Computed values

r2SCAN gives the 21 non-hydroxyl O atoms (those within 4 Å of the defect) at an O vacancy holding two H (charge +2; as one H on metal and a hydroxyl; the missing O was bonded to 1 In, 1 Ga and 1 Zn; nearest metals In at 2.0 Å, Ga at 2.0 Å, Zn at 2.5 Å, Zn at 2.9 Å and Ga at 2.9 Å) in InGaZnO4 (amorphous, quench rate = 3 K/ps) (remark: not checked against measurements; a learned potential made the glass; without the cell's charged background, about 0.2 eV higher per unit of positive charge) a site-averaged initial-state O 1s CLBE shift relative to the same sites without the defect of 0.14 eV.